Computed values

ZnBe3Se4 (I-42m) | r2SCAN | volume: 19 Å³/atom
CsNaHfTe3 (C2/c) | r2SCAN | volume: 39 Å³/atom